Calculated properties

We ran r²SCAN+rVV10 on CsHf3ZrN5 (space group Pm, No. 6) and found that its magnetic moment is 0.00 μB/atom.
We ran r²SCAN+rVV10 on K2Au2TiTe4 (space group P42/mcm) and found that its formation energy is -0.76 eV/atom.